Relaxed structures from a DFT study of interstitial O near the interface of HfO2/SiO2 on Si(110)

They can include metastable forms and reference structures, such as a clean host or a free molecule. Learned potentials proposed many of the starting structures, and made any amorphous part.

A periodic cell (H4Hf34O131Si122), relaxed in r2SCAN:
291
Lattice="10.8885 0 0 0 11.549 0 -0.6497 0.8591 35.8661" pbc="T T T"
Si 2.408 5.88 0.186
Si 8.046 6.047 0.221
Si 6.717 8.009 0.247
Si 6.789 3.999 0.307
Si 1.192 7.944 0.323
Si 2.539 9.903 0.281
Si 7.915 10.069 0.321
Si 1.225 0.267 0.539
Si 6.508 0.416 0.488
Si 8.126 2.077 0.476
Si 2.587 2.174 0.461
Si 1.105 3.977 0.542
Si 3.944 5.992 2.083
Si 9.342 6.013 2.244
Si 5.32 7.94 2.18
Si 3.906 9.836 2.231
Si 5.383 4.101 2.251
Si 10.73 7.947 2.281
Si 9.329 9.884 2.262
Si 5.203 0.243 2.382
Si 10.757 0.21 2.429
Si 9.427 2.135 2.405
Si 3.948 2.216 2.361
Si 10.694 4.086 2.446
Si 2.605 6.015 4.114
Si 6.648 0.217 4.238
Si 6.67 4.104 4.22
Si 8.021 6.026 4.195
Si 1.202 7.923 4.208
Si 6.628 7.923 4.163
Si 2.58 9.828 4.202
Si 8.004 9.839 4.212
Si 1.254 0.22 4.283
Si 7.992 2.15 4.258
Si 2.559 2.19 4.257
Si 1.216 4.119 4.302
Si 5.299 4.093 6.135
Si 3.925 6.008 6.099
Si 9.373 6.018 6.133
Si 5.292 7.921 6.104
Si 3.944 9.843 6.138
Si 9.374 9.84 6.147
Si 5.291 0.228 6.151
Si 10.74 0.222 6.155
Si 3.945 2.166 6.155
Si 9.381 2.158 6.179
Si 10.738 4.097 6.221
Si 10.758 7.923 6.157
Si 1.239 0.22 8.036
Si 8.007 6.014 8.047
Si 6.623 7.918 8.041
Si 6.646 0.231 8.072
Si 2.588 2.158 8.078
Si 8.018 2.156 8.114
Si 1.224 4.079 8.147
Si 6.655 4.079 8.066
Si 2.595 5.992 8.075
Si 1.243 7.931 8.079
Si 2.601 9.85 8.085
Si 7.992 9.836 8.074
Si 9.428 6.029 9.921
Si -0.173 11.75 9.886
Si 9.423 2.147 10.03
Si 3.91 2.16 10.029
Si 5.33 4.051 10.017
Si 3.934 5.957 10.041
Si -0.117 7.949 9.996
Si 5.267 7.912 9.975
Si 9.364 9.84 9.994
Si 5.29 11.776 9.995
Si -0.149 4.101 10.08
Si 3.928 9.852 10.059
Si 6.879 4.042 11.823
Si 8.106 6.025 11.819
Si 6.71 7.903 11.817
Si 1.139 11.745 11.777
Si 2.374 2.189 11.851
Si 1.263 7.902 11.916
Si 6.697 11.794 11.872
Si 8.139 2.076 12.01
Si 2.557 5.968 11.992
Si 8.055 9.839 11.971
Si 2.56 9.873 12.02
Si 1.042 4.093 12.139
Si 5.38 4.129 13.531
Si 5.19 0.487 13.628
Si 3.84 2.368 13.591
Si 5.399 8.028 13.733
Si -0.105 11.702 13.739
Si 4.075 6.037 13.804
Si 9.302 6.01 13.826
Si -0.041 7.789 13.842
Si 4.147 9.973 13.815
Si 9.506 9.684 13.887
Si 9.254 1.896 14.153
Si 10.458 4 14.169
O 1.266 11.798 14.71
H 5.911 0.819 14.862
H 8.302 6.224 14.91
O 6.371 8.295 15.034
O 3.279 2.802 15.119
O 5.628 3.977 15.204
O 3.493 5.498 15.286
O 0.866 7.795 15.252
O 8.765 9.323 15.327
O 8.284 1.478 15.452
O 3.94 9.816 15.453
O 0.263 4.245 15.678
Si 4.095 4.054 15.833
Si 7.282 9.235 15.98
O 6.843 10.8 16.08
Si 1.246 11.514 16.292
O 0.441 10.122 16.469
Si 0.986 8.605 16.642
Si 7.628 0.564 16.651
O 0.447 1.142 16.995
Si 3.491 9.968 16.979
O 2.675 11.374 17.024
Si -0.166 4.501 17.205
O 2.499 8.695 17.216
O 9.377 5.408 17.338
O 4.035 3.95 17.421
O 7.204 8.573 17.439
O 6.555 1.386 17.57
O 8.771 11.572 17.672
O 0.072 7.98 17.791
O 10.35 3.157 18.021
O 1.008 5.232 18.047
O 4.571 10.009 18.188
Si 0.428 1.927 18.384
Si 8.644 5.794 18.705
O 7.05 5.92 18.679
O 1.895 2.327 18.968
Si 6.53 1.796 19.147
O 8.999 7.361 19.165
Hf 3.644 3.754 19.327
Hf 6.876 7.979 19.27
Si 10.515 7.983 19.325
O 7.316 3.17 19.352
Hf 9.108 11.066 19.532
O -0.137 1.008 19.638
O 4.998 2.071 19.736
Si 1.201 5.483 19.657
O 4.804 7.962 19.726
Si 4.298 9.557 19.75
O 2.787 5.562 19.857
O 7.28 0.629 20.052
O 9.009 5.009 20.076
O 0.531 6.903 20.114
O 10.419 9.421 20.054
O 7.744 9.607 20.064
O 2.771 9.799 20.167
O 5.014 4.851 20.442
O 0.545 4.272 20.507
Hf 6.985 4.595 20.691
O 5.298 10.172 20.857
Hf 1.569 1.509 21.025
O 2.948 2.994 21.102
O 6.726 6.766 21.067
Hf 4.515 6.673 21.448
O 9.105 11.255 21.555
O 3.106 12.046 21.73
Hf 6.969 10.901 21.817
Hf 4.537 2.115 21.916
Hf 10.052 4.637 21.929
O 6.308 3.107 22.02
O 0.689 11.222 22.029
O 9.479 7.504 22.14
O 3.106 7.974 22.096
Hf 2.426 10.017 22.144
Hf 9.987 9.463 22.375
O 8.035 5.037 22.477
O 5.5 12.06 22.645
O 9.338 2.876 22.673
O 0.954 2.185 22.79
O 3.433 5.546 22.787
Hf 7.738 7.088 22.929
O 7.87 9.335 22.904
O 0.493 5.537 22.979
O 0.928 8.763 22.988
Hf 10.065 0.924 23.127
O 5.62 7.396 23.139
O 7.974 0.822 23.47
Hf 1.774 6.941 23.461
O 3.736 2.812 23.716
Hf 7.46 2.865 23.713
O 3.626 10.032 23.802
O 9.889 10.682 24.042
O 6.022 4.552 24.419
Hf 4.061 4.75 24.493
O 6.091 10.169 24.502
Hf 4.74 11.746 24.549
Hf 4.761 8.501 24.595
Hf 1.776 2.323 24.727
O 8.443 6.34 24.727
O 6.017 1.809 24.871
O 3.313 7.017 24.884
O -0.135 1.536 24.972
O 2.908 0.77 25.237
O 2.115 4.252 25.247
Hf 8.03 10.491 25.159
O 0.735 6.812 25.349
O 9.16 8.891 25.55
O 8.029 3.399 25.571
O 5.977 6.966 25.928
Hf 7.202 5.269 26.037
Hf 9.784 7.21 26.092
O 8.356 0.745 26.202
O 4.604 9.099 26.543
O 4.05 5.296 26.604
O 5.032 11.67 26.567
Hf 1.879 5.684 26.742
Hf 6.61 2.045 26.772
Hf 10.233 0.958 26.89
O 1.442 1.954 26.89
O 7.29 10.017 26.971
O 4.478 2.381 27.333
O 8.579 6.082 27.36
Hf 4.646 7.263 27.418
O 2.304 10.423 27.438
Hf 3.122 0.712 27.452
O 6.418 3.976 27.46
O 0.221 4.846 27.554
O 2.592 7.395 27.691
O -0.161 7.567 27.923
Hf 5.68 10.281 27.926
O 0.092 10.771 27.917
O 10.101 2.283 28.229
Hf 4.515 4.099 28.34
Hf 1.357 8.925 28.301
O 9.521 10.937 28.307
O 2.527 4.432 28.356
O 6.731 0.976 28.524
Hf 1.026 3.088 28.632
O 5.426 8.494 28.891
Hf 9.816 5.695 28.981
O 5.145 5.982 28.964
O 4.261 11.469 29.098
O 2.422 1.742 29.289
O 8.297 4.672 29.754
Si 9.363 10.729 29.962
Si 7.132 1.006 30.101
O 0.232 4.298 30.145
O 1.871 8.929 30.155
O 9.59 9.186 30.225
O 4.607 3.311 30.285
O 7.841 11.092 30.293
O 8.203 2.16 30.434
Hf 3.957 1.173 30.607
Hf 5.54 7.206 30.56
O 9.906 6.752 30.655
O -0.444 11.653 30.695
O 7.416 7.667 30.87
Si 8.158 3.681 31.01
O 5.866 1.041 31.066
Si 8.977 7.968 31.127
O 4.158 8.328 31.363
Si 2.567 8.412 31.531
Si 0.073 3.853 31.718
Si 5.192 4.042 31.669
O 4.953 5.614 31.654
O 0.521 2.284 31.754
O 6.783 3.82 31.838
O 1.946 6.961 31.912
Si -0.199 0.869 32.104
O 9.385 3.94 32.064
O 3.199 11.79 32.147
O 1.068 4.655 32.699
O 9.106 8.442 32.673
O 4.381 3.163 32.793
O 2.195 9.39 32.759
O 9.275 1.08 32.864
O 0.759 11.53 33.028
Si 1.326 6.192 33.178
Si 2.265 10.951 33.153
O -0.134 6.702 33.624
Si 9.627 7.765 34.032
Si 4.346 3.104 34.42
Si 8.997 1.16 34.457
O 2.289 6.396 34.49
O 2.714 11 34.719
O 8.429 6.988 34.799
O 8.189 2.504 34.891
O 2.807 3.109 34.918
O 5.12 4.449 34.924
H 5.15 8.845 34.932
O 8.223 11.348 34.895
O 5.037 1.735 34.971
O -0.6 8.897 34.982
O -0.441 1.279 35.133
H -0.49 4.683 35.264

A periodic cell (H4Hf34O131Si122, charge -2), relaxed in r2SCAN:
291
Lattice="10.8885 0 0 0 11.549 0 -0.6497 0.8591 35.8661" pbc="T T T"
Si 2.351 5.826 0.115
Si 2.51 9.802 0.189
Si 7.978 5.978 0.268
Si 1.113 7.873 0.289
Si 6.669 7.953 0.257
Si 7.856 10.019 0.338
Si 2.554 2.104 0.443
Si 6.717 3.946 0.358
Si 1.214 0.183 0.528
Si 6.448 0.361 0.522
Si 8.055 2.032 0.522
Si 1.069 3.905 0.505
Si 3.873 5.939 2.055
Si 5.258 7.883 2.174
Si 3.832 9.772 2.197
Si 5.307 4.049 2.275
Si 9.302 5.948 2.261
Si 10.686 7.885 2.274
Si 9.298 9.828 2.261
Si 10.759 0.131 2.441
Si 5.132 0.176 2.397
Si 9.419 2.061 2.403
Si 3.889 2.154 2.364
Si 10.669 4.027 2.426
Si 2.556 5.962 4.103
Si 6.603 0.158 4.234
Si 7.959 2.089 4.243
Si 6.627 4.044 4.22
Si 7.975 5.968 4.2
Si 1.151 7.866 4.203
Si 6.581 7.866 4.15
Si 2.536 9.766 4.191
Si 7.962 9.782 4.205
Si 1.215 0.157 4.309
Si 2.51 2.132 4.263
Si 1.172 4.063 4.296
Si 5.253 0.174 6.149
Si 5.259 4.037 6.133
Si 3.883 5.954 6.087
Si 9.326 5.964 6.135
Si 5.254 7.866 6.093
Si 3.905 9.787 6.122
Si 9.324 9.786 6.146
Si 10.69 0.168 6.164
Si 3.904 2.111 6.153
Si 9.333 2.104 6.174
Si 10.692 4.044 6.214
Si 10.71 7.87 6.152
Si 7.963 5.961 8.046
Si 6.58 7.866 8.03
Si 1.196 11.719 8.034
Si 2.548 2.107 8.076
Si 7.974 2.108 8.11
Si 1.181 4.026 8.138
Si 6.608 4.029 8.063
Si 2.553 5.941 8.068
Si 1.199 7.881 8.069
Si 2.559 9.8 8.067
Si 7.949 9.786 8.075
Si 6.602 11.73 8.075
Si 9.394 5.974 9.91
Si 10.672 11.706 9.877
Si 3.865 2.116 10.031
Si 9.378 2.101 10.023
Si 5.285 4.007 10.01
Si 3.89 5.911 10.038
Si -0.16 7.898 9.985
Si 5.222 7.866 9.956
Si 3.881 9.806 10.04
Si 9.323 9.795 9.993
Si 5.244 11.732 9.997
Si -0.181 4.049 10.078
Si 6.839 4 11.806
Si 8.072 5.979 11.803
Si 6.684 7.858 11.778
Si 1.091 11.71 11.766
Si 2.342 2.146 11.863
Si 1.217 7.846 11.901
Si 6.645 11.748 11.879
Si 8.091 2.034 11.998
Si 2.528 5.924 12.002
Si 2.494 9.823 11.983
Si 8.015 9.803 11.969
Si 1.004 4.053 12.143
Si 5.351 4.08 13.522
Si 5.13 0.413 13.638
Si 3.814 2.322 13.607
Si 5.384 7.997 13.688
Si -0.149 11.702 13.727
Si 4.064 5.995 13.814
Si 9.254 5.99 13.816
Si -0.09 7.772 13.826
Si 4.08 9.898 13.757
Si 9.475 9.672 13.886
Si 9.202 1.881 14.144
Si 10.406 3.982 14.172
O 1.229 11.871 14.666
H 5.845 0.642 14.895
H 8.242 6.204 14.887
O 6.384 8.36 14.925
O 3.27 2.776 15.124
O 5.624 3.928 15.18
O 0.81 7.805 15.227
O 3.505 5.456 15.294
O 8.769 9.285 15.325
O 8.234 1.462 15.42
O 3.858 9.646 15.373
O 0.207 4.231 15.661
Si 4.108 4.011 15.864
Si 7.277 9.201 15.989
O 6.893 10.777 16.133
Si 1.273 11.559 16.25
O 0.442 10.176 16.381
Si 0.907 8.639 16.614
Si 7.672 0.555 16.694
Si 3.454 9.898 16.908
O 2.737 11.354 16.881
O 0.571 1.196 17.017
Si -0.198 4.507 17.207
O 2.41 8.686 17.206
O 9.332 5.392 17.319
O 4.081 3.894 17.435
O 7.136 8.43 17.364
O 6.582 1.378 17.576
O 8.89 11.648 17.644
O -0.058 8.074 17.736
O 10.38 3.155 18.024
O 0.981 5.277 17.983
O 4.538 9.928 18.091
Si 0.515 1.977 18.42
Si 8.606 5.809 18.694
O 7.019 5.952 18.654
O 1.965 2.403 18.999
Si 6.577 1.835 19.152
O 8.984 7.369 19.16
O 7.299 3.245 19.286
Hf 6.868 8.012 19.292
Si 10.491 8.006 19.309
Hf 3.707 3.736 19.388
Hf 9.239 11.115 19.537
Si 1.217 5.496 19.603
O -0.026 1.037 19.652
O 4.764 7.93 19.683
Si 4.272 9.519 19.673
O 7.796 9.728 19.735
O 5.063 2.046 19.786
O 2.801 5.521 19.771
O 7.412 0.713 20.023
O 0.594 6.954 20.005
O 8.991 5.033 20.056
O 10.435 9.418 20.076
O 2.793 9.872 20.163
O 0.516 4.356 20.493
O 5.028 4.883 20.49
O 5.381 10.156 20.646
Hf 6.997 4.628 20.701
O 6.741 6.813 21.041
Hf 1.651 1.503 21.11
O 3.064 2.978 21.154
Hf 4.593 6.712 21.482
Hf 7.008 10.863 21.608
O 9.144 11.228 21.566
O 3.216 12.049 21.802
Hf 10.098 4.957 21.949
Hf 4.638 2.116 22.046
O 6.387 3.111 22.04
O 3.159 8.03 22.046
O 0.78 11.271 22.044
O 9.569 7.208 22.078
Hf 2.491 10.056 22.177
O 7.784 9.168 22.341
O 7.967 5.048 22.488
Hf 9.912 9.388 22.477
O 5.654 11.975 22.628
O 1.073 2.199 22.841
O 3.516 5.625 22.825
O 9.593 3.192 22.872
O 0.752 5.596 22.898
Hf 7.83 7.1 23.033
O 0.957 8.8 23.001
Hf 10.128 1.01 23.229
O 5.702 7.371 23.171
O 8.176 1.21 23.469
Hf 1.888 7.032 23.474
O 3.772 2.934 23.743
Hf 7.643 3.11 23.729
O 3.865 10.019 23.762
O 9.816 10.668 23.998
O 8.881 8.367 24.434
O 5.993 4.636 24.536
Hf 4.032 4.844 24.574
Hf 4.964 8.507 24.634
Hf 5.066 11.654 24.593
O 6.441 10.103 24.674
O 6.062 1.858 24.794
Hf 1.934 2.328 24.753
O 8.524 6.014 24.764
O 3.432 7.154 24.88
O 0.153 1.285 25.018
O 3.19 0.779 25.228
O 2.109 4.283 25.323
O 0.727 6.746 25.302
Hf 8.433 10.132 25.557
O 7.94 3.376 25.757
O 5.973 7.063 26.015
Hf 9.805 7.238 25.95
Hf 7.172 5.342 26.125
O 8.891 11.866 26.354
O 10.225 9.161 26.465
O 4.614 9.248 26.585
O 5.295 11.755 26.646
Hf 6.465 2.228 26.746
O 3.917 5.411 26.682
O 1.633 2.004 26.881
Hf 1.687 5.714 26.887
Hf -0.135 12.056 26.993
O 4.404 2.494 27.243
O 7.486 9.63 27.244
O 1.712 10.817 27.268
Hf 3.241 0.721 27.372
O 8.582 6.225 27.362
Hf 4.47 7.346 27.419
O 6.268 4.135 27.522
O 0.105 4.518 27.516
O 2.481 7.611 27.519
O 0.08 7.061 27.884
Hf 5.801 10.208 27.945
Hf 0.914 9.012 28.007
O -0.487 1.759 28.422
Hf 4.383 4.163 28.387
O 6.857 1.303 28.473
O 2.429 4.546 28.495
Hf 1.023 2.991 28.644
O -0.472 10.579 28.566
Hf 9.78 5.592 28.907
O 5.316 8.522 28.939
O 4.91 6.058 29.013
O 4.278 11.374 29.014
O 2.589 1.757 29.268
O 8.236 4.546 29.669
O 1.545 8.898 29.907
Si 9.564 10.596 29.924
O 8.054 11.17 29.909
Si 7.297 1.049 29.996
O 0.19 4.264 30.12
O 4.645 3.267 30.299
O 9.344 9.065 30.288
Hf 4.06 1.094 30.547
O 8.306 2.139 30.607
O 9.678 6.628 30.622
Hf 5.297 7.233 30.595
O 5.989 0.9 30.927
Si 8.146 3.698 31.021
O 7.182 7.581 30.991
O -0.426 11.393 31.006
Si 8.766 7.836 31.139
O 3.831 8.355 31.259
Si 2.227 8.481 31.306
O 0.425 2.277 31.707
Si 0.026 3.856 31.682
Si 5.17 4.034 31.672
O 4.812 5.584 31.697
O 6.767 3.876 31.849
O 1.655 7.044 31.84
O 9.358 4.031 32.082
O 3.249 11.761 32.123
Si -0.216 0.872 32.2
O 1.856 9.521 32.506
O 1.059 4.641 32.658
O 8.962 8.278 32.704
O 4.411 3.108 32.81
O 9.256 1.103 32.953
Si 1.231 6.191 33.118
Si 2.233 10.97 33.09
O 0.848 11.8 33.245
O -0.219 6.587 33.706
Si 9.526 7.65 34.046
Si 4.324 3.051 34.419
O 2.238 6.411 34.415
Si 8.897 1.15 34.506
O 2.74 10.778 34.652
O 8.054 2.484 34.908
O 2.78 3.055 34.91
O 8.36 6.865 34.861
H 5.117 8.783 34.934
O 8.123 11.319 34.9
O 4.991 1.68 35.005
O 5.071 4.396 34.967
O 10.176 8.81 34.988
O -0.611 1.282 35.3
H -0.551 4.565 35.259

A periodic cell (H4Hf34O131Si122, charge -1, net moment 1 μB), relaxed in r2SCAN:
291
Lattice="10.8885 0 0 0 11.549 0 -0.6497 0.8591 35.8661" pbc="T T T"
Si 2.347 5.824 0.099
Si 6.665 7.952 0.249
Si 2.509 9.801 0.18
Si 7.976 5.978 0.259
Si 1.109 7.874 0.281
Si 7.851 10.017 0.329
Si 2.549 2.104 0.434
Si 6.715 3.946 0.351
Si 1.21 0.181 0.52
Si 6.444 0.363 0.516
Si 8.054 2.03 0.514
Si 1.063 3.907 0.497
Si 3.87 5.939 2.045
Si 5.257 7.881 2.167
Si 3.829 9.773 2.192
Si 5.306 4.048 2.27
Si 9.3 5.95 2.257
Si 10.687 7.883 2.269
Si 9.297 9.828 2.254
Si 10.761 0.129 2.436
Si 5.13 0.175 2.393
Si 9.419 2.061 2.397
Si 3.886 2.156 2.357
Si 10.67 4.026 2.422
Si 2.559 5.96 4.095
Si 6.58 7.869 4.142
Si 6.602 0.16 4.229
Si 7.96 2.088 4.238
Si 6.626 4.045 4.215
Si 7.976 5.967 4.196
Si 1.152 7.866 4.199
Si 2.537 9.764 4.186
Si 7.963 9.782 4.198
Si 1.216 0.158 4.306
Si 2.512 2.13 4.259
Si 1.174 4.064 4.292
Si 5.256 0.173 6.148
Si 5.263 4.035 6.131
Si 3.884 5.955 6.08
Si 9.327 5.966 6.131
Si 5.256 7.863 6.088
Si 10.712 7.869 6.147
Si 3.905 9.79 6.121
Si 9.325 9.787 6.14
Si 10.692 0.167 6.16
Si 3.904 2.113 6.152
Si 9.334 2.106 6.17
Si 10.695 4.042 6.21
Si 7.971 5.958 8.046
Si 6.584 7.867 8.023
Si 1.195 11.724 8.033
Si 2.55 2.107 8.075
Si 7.981 2.104 8.108
Si 1.18 4.031 8.138
Si 6.612 4.031 8.061
Si 2.555 5.942 8.061
Si 1.201 7.885 8.063
Si 2.561 9.8 8.068
Si 7.954 9.782 8.071
Si 6.606 11.73 8.076
Si 9.397 5.982 9.916
Si 5.227 7.864 9.948
Si 10.676 11.698 9.879
Si 3.87 2.117 10.032
Si 9.378 2.106 10.03
Si 5.289 4.007 10.009
Si 3.889 5.916 10.031
Si -0.148 7.897 9.986
Si 3.884 9.809 10.043
Si 9.323 9.795 9.996
Si 5.251 11.728 9.998
Si -0.173 4.045 10.086
Si 6.845 4.017 11.8
Si 8.087 5.989 11.817
Si 6.684 7.869 11.77
Si 1.087 11.705 11.772
Si 2.342 2.134 11.855
Si 1.218 7.854 11.91
Si 6.651 11.754 11.884
Si 8.099 2.035 12.008
Si 2.529 5.914 11.998
Si 2.513 9.815 11.999
Si 8.031 9.8 11.982
Si 1.004 4.052 12.155
Si 5.359 4.07 13.517
Si 5.15 0.419 13.65
Si 3.803 2.325 13.605
Si 5.403 7.985 13.693
Si -0.139 11.697 13.74
Si 4.046 6.005 13.815
Si 9.263 5.992 13.833
Si 4.09 9.908 13.793
Si -0.066 7.765 13.852
Si 9.482 9.667 13.911
Si 9.198 1.881 14.156
Si 10.416 3.975 14.186
O 1.242 11.868 14.664
H 5.83 0.718 14.915
H 8.25 6.189 14.905
O 6.422 8.355 14.899
O 3.276 2.776 15.118
O 5.623 3.947 15.166
O 0.854 7.803 15.231
O 3.495 5.449 15.279
O 8.787 9.268 15.344
O 8.226 1.466 15.417
O 3.93 9.639 15.404
O 0.211 4.23 15.666
Si 4.109 4.013 15.867
Si 7.284 9.196 16.001
O 6.902 10.777 16.097
Si 1.294 11.552 16.253
O 0.474 10.163 16.378
Si 0.95 8.631 16.631
Si 7.677 0.545 16.701
Si 3.497 9.91 16.941
O 2.768 11.358 16.857
O 0.588 1.19 17.007
Si -0.212 4.491 17.219
O 2.455 8.693 17.213
O 9.316 5.37 17.313
O 4.091 3.898 17.429
O 7.111 8.422 17.361
O 6.589 1.357 17.588
O 8.909 11.633 17.618
O -0.011 8.048 17.741
O 10.368 3.128 18.011
O 0.963 5.257 17.996
O 4.574 9.977 18.121
Si 0.524 1.969 18.416
Si 8.604 5.801 18.697
O 7.02 5.956 18.659
O 1.971 2.415 18.981
O 9.002 7.361 19.139
Si 6.582 1.829 19.168
O 7.284 3.252 19.278
Hf 6.89 8.02 19.317
Si 10.51 7.988 19.313
Hf 3.719 3.736 19.392
Hf 9.247 11.088 19.524
O -0.006 1.024 19.642
Si 1.205 5.465 19.62
O 4.803 7.998 19.731
Si 4.344 9.602 19.725
O 7.837 9.717 19.7
O 5.063 2.037 19.788
O 2.79 5.505 19.762
O 7.445 0.726 20.038
O 0.59 6.924 20.023
O 8.991 5.027 20.059
O 10.471 9.404 20.066
O 2.849 9.92 20.193
O 0.505 4.321 20.508
O 5.024 4.906 20.479
Hf 6.991 4.633 20.7
O 5.462 10.248 20.67
O 6.757 6.81 21.047
Hf 1.638 1.521 21.108
O 3.05 2.996 21.148
Hf 4.592 6.729 21.491
O 9.205 11.204 21.544
Hf 7.073 10.98 21.718
O 3.192 0.522 21.813
O 6.356 3.12 22.03
Hf 10.084 4.929 21.968
Hf 4.607 2.123 22.055
O 9.56 7.203 22.073
O 3.149 8.036 22.05
O 0.778 11.291 22.075
Hf 2.484 10.068 22.194
O 7.784 9.196 22.337
O 7.961 5.031 22.494
Hf 9.906 9.373 22.485
O 5.592 11.993 22.66
O 1.049 2.219 22.833
O 3.509 5.627 22.82
O 9.564 3.157 22.908
O 0.733 5.589 22.904
Hf 7.828 7.102 23.03
O 0.951 8.8 23.009
Hf 10.122 0.992 23.201
O 5.699 7.372 23.169
O 8.097 1.134 23.262
Hf 1.88 7.027 23.473
Hf 7.606 3.064 23.709
O 3.761 2.936 23.752
O 3.846 10.015 23.776
O 9.787 10.676 23.997
O 8.882 8.369 24.425
O 5.986 4.615 24.527
Hf 4.026 4.849 24.574
Hf 4.96 8.503 24.638
Hf 5.034 11.647 24.607
O 6.432 10.104 24.665
O 6.092 1.828 24.802
Hf 1.911 2.335 24.75
O 8.52 6.02 24.758
O 3.426 7.149 24.877
O 0.13 1.286 25.003
O 3.167 0.786 25.229
O 2.101 4.29 25.321
O 0.722 6.75 25.302
Hf 8.42 10.123 25.564
O 7.939 3.358 25.733
Hf 9.799 7.236 25.948
O 5.967 7.052 26.006
Hf 7.172 5.325 26.109
O 8.864 11.879 26.329
O 10.208 9.163 26.465
O 4.615 9.244 26.583
O 3.916 5.41 26.68
O 5.27 11.752 26.653
Hf 6.472 2.213 26.754
O 1.613 2.007 26.873
Hf 1.683 5.718 26.888
Hf -0.157 12.062 26.981
O 4.405 2.489 27.244
O 7.475 9.637 27.253
O 1.695 10.821 27.261
Hf 3.222 0.725 27.374
O 8.575 6.216 27.354
Hf 4.469 7.345 27.419
O 6.276 4.12 27.519
O 0.098 4.525 27.514
O 2.478 7.612 27.52
O 0.071 7.066 27.883
Hf 0.905 9.016 28.005
Hf 5.789 10.216 27.953
O -0.506 1.767 28.408
Hf 4.382 4.163 28.378
O 6.85 1.253 28.472
O 2.425 4.541 28.489
Hf 1.01 2.994 28.637
O -0.487 10.589 28.559
Hf 9.771 5.594 28.903
O 5.305 8.524 28.94
O 4.916 6.055 29.01
O 4.257 11.372 29.018
O 2.575 1.759 29.262
O 8.229 4.545 29.667
O 1.543 8.909 29.904
Si 9.566 10.594 29.927
O 8.053 11.159 29.946
Si 7.289 1.035 30.003
O 0.183 4.262 30.118
O 4.638 3.268 30.294
O 9.362 9.057 30.282
Hf 4.048 1.097 30.542
O 8.293 2.137 30.599
O 9.672 6.62 30.627
Hf 5.296 7.235 30.591
O 5.976 0.899 30.928
Si 8.138 3.695 31.016
O 7.18 7.591 30.988
O -0.413 11.388 31.006
Si 8.767 7.836 31.132
O 3.828 8.353 31.261
Si 2.225 8.486 31.301
O 0.427 2.277 31.712
Si 0.019 3.854 31.678
Si 5.166 4.036 31.663
O 4.809 5.586 31.696
O 6.762 3.873 31.849
O 1.645 7.049 31.835
O 9.351 4.022 32.081
O 3.241 11.769 32.126
Si -0.212 0.87 32.197
O 1.854 9.52 32.508
O 1.048 4.643 32.658
O 8.962 8.281 32.7
O 4.406 3.112 32.806
O 9.256 1.099 32.948
Si 1.228 6.193 33.109
Si 2.229 10.971 33.086
O 0.843 11.798 33.256
O -0.214 6.593 33.72
Si 9.523 7.653 34.04
Si 4.319 3.052 34.41
O 2.24 6.409 34.408
Si 8.891 1.149 34.495
O 2.742 10.778 34.652
O 8.049 2.483 34.903
O 2.776 3.058 34.908
O 8.358 6.866 34.858
H 5.108 8.78 34.93
O 8.114 11.319 34.893
O 4.984 1.682 35.006
O 5.066 4.395 34.969
O 10.163 8.814 34.994
O -0.626 1.278 35.309
H -0.565 4.559 35.26
